* Ba1 Cu2 Se2 Si1 Te2 (space group C2, no. 5): r²SCAN formation energy -0.72 eV per atom
* ordered TiMoGe0.5Si0.5 (space group P4mm, no. 99): PBEsol formation energy -0.50 eV per atom
* Al1 Ni1 Y1 (space group P-62m, no. 189): PBEsol formation energy -0.61 eV per atom
* P2 Y1 Zr1 (space group R-3m, no. 166): HSE06 formation energy -1.70 eV per atom